Calculated properties

Y4TiCo5 [P4/mmm] by r2SCAN => average Y Bader charge 1.41 e, average Ti Bader charge 1.24 e, average Co Bader charge -1.38 e
LiMn(PO4)(OH) [P-1] by r2SCAN+U => average Li Bader charge 0.91 e, average Mn Bader charge 1.93 e, average H Bader charge 0.63 e, average P Bader charge 3.88 e, average O Bader charge -1.47 e
monoclinic intermetallic Ba₆Sr₃Mg [P2₁/m] by r2SCAN => average Ba Bader charge 0.37 e, average Sr Bader charge -0.18 e, average Mg Bader charge -1.67 e
monoclinic cesium iron oxide Cs₆Fe₂O₅ [C2/m] by r2SCAN+U+rVV10 => average Cs Bader charge 0.77 e, average Fe Bader charge 1.14 e, average O Bader charge -1.38 e
triclinic AuSeO₄ [P-1] by r2SCAN+rVV10 => average Au Bader charge 0.99 e, average Se Bader charge 2.86 e, average O Bader charge -0.96 e
monoclinic actinium aluminum vanadium oxide Ac₂AlVO₆ [C2/m] by r2SCAN+U => average Al Bader charge 2.59 e, average Ac Bader charge 2.27 e, average V Bader charge 1.92 e, average O Bader charge -1.51 e
monoclinic cesium plutonium sulfide Cs₂Pu₃S₆ [C2/m] by r2SCAN+rVV10 => average Cs Bader charge 0.82 e, average Pu Bader charge 1.88 e, average S Bader charge -1.21 e
triclinic C₁₃H₁₆N₆O [P-1] by r2SCAN+rVV10 => average C Bader charge 0.48 e, average H Bader charge 0.17 e, average O Bader charge -1.19 e, average N Bader charge -1.31 e
La2Ag6Ga3 [P-62m] by r2SCAN => average La Bader charge 1.53 e, average Ag Bader charge -0.41 e, average Ga Bader charge -0.21 e
rhombohedral lithium americium oxide Li₇AmO₆ [R3] by r2SCAN => average Li Bader charge 0.88 e, average Am Bader charge 2.35 e, average O Bader charge -1.42 e
LaCuBr4 [C2/c] by r2SCAN+rVV10 => average La Bader charge 2.00 e, average Cu Bader charge 0.53 e, average Br Bader charge -0.63 e
triclinic OsC₆N₄H₈Cl₄ [P-1] by r2SCAN+rVV10 => average Os Bader charge 1.64 e, average C Bader charge 0.31 e, average N Bader charge -0.82 e, average H Bader charge 0.23 e, average Cl Bader charge -0.52 e
orthorhombic scandium bismuth selenide Sc₄Bi₃Se [Cmmm] by r2SCAN+rVV10 => average Sc Bader charge 1.56 e, average Bi Bader charge -1.57 e, average Se Bader charge -1.51 e
orthorhombic Hf(O₂)(SO₄) [Pnma] by r2SCAN => average Hf Bader charge 2.84 e, average S Bader charge 4.20 e, average O Bader charge -1.17 e
monoclinic magnesium nickel phosphide MgNi₃P₂ [C2/m] by r2SCAN => average Mg Bader charge 1.68 e, average Ni Bader charge -0.02 e, average P Bader charge -0.80 e
rhombohedral intermetallic BaAg₂Au [R3m] by r2SCAN => average Ba Bader charge 1.33 e, average Ag Bader charge -0.26 e, average Au Bader charge -0.81 e
orthorhombic intermetallic Ta₃W [Cmcm] by r2SCAN => average Ta Bader charge 0.29 e, average W Bader charge -0.88 e
LaAgW2O8 [P-1] by r2SCAN => average Ag Bader charge 0.75 e, average La Bader charge 2.30 e, average W Bader charge 3.06 e, average O Bader charge -1.15 e
orthorhombic intermetallic RhPd₂PtGa₂ [Pmc2₁] by r2SCAN => average Rh Bader charge -0.24 e, average Pd Bader charge -0.28 e, average Pt Bader charge -0.71 e, average Ga Bader charge 0.75 e
tetragonal barium magnesium oxide BaMgO₂ [P4/nmm] by r2SCAN => average Ba Bader charge 1.48 e, average Mg Bader charge 1.73 e, average O Bader charge -1.61 e
tetragonal NdBi₂O₄Br [P4/mmm] by r2SCAN => average Nd Bader charge 2.26 e, average Bi Bader charge 1.87 e, average O Bader charge -1.32 e, average Br Bader charge -0.72 e
Zn6Ga5Al [C2/m] by r2SCAN => average Zn Bader charge -0.07 e, average Ga Bader charge -0.08 e, average Al Bader charge 0.84 e
rhombohedral Zn₂FeSbO₆ [R3] by r2SCAN+U => average Zn Bader charge 1.36 e, average Fe Bader charge 1.98 e, average Sb Bader charge 3.05 e, average O Bader charge -1.29 e
K4AmNb5O15 [C2/m] by r2SCAN => average K Bader charge 0.84 e, average Am Bader charge 1.82 e, average Nb Bader charge 2.78 e, average O Bader charge -1.27 e